First-principles data

When the gas-phase reaction SiH2(NCMe) → SiH2 + MeCN (NCMe: acetonitrile) is calculated with a collision-limit estimate on CCSD(T)//PBE0-D3(BJ) (remark: not checked against measurements), the log10 of an upper bound on the high-pressure rate constant in s⁻¹ (200 °C) is 8.1, the log10 of an upper bound on the high-pressure rate constant in s⁻¹ (300 °C) is 9.6 and the log10 of an upper bound on the high-pressure rate constant in s⁻¹ (400 °C) is 10.7.

When the gas-phase reaction Mg(hmds)2 → Mg(hmds) + hmds (hmds: bis(trimethylsilyl)amido) is calculated with a collision-limit estimate on ωB97M(2)//PBE0-D3(BJ) (remark: not checked against measurements), the log10 of an upper bound on the high-pressure rate constant in s⁻¹ (200 °C) is -25.3, the log10 of an upper bound on the high-pressure rate constant in s⁻¹ (300 °C) is -17.4 and the log10 of an upper bound on the high-pressure rate constant in s⁻¹ (400 °C) is -11.8.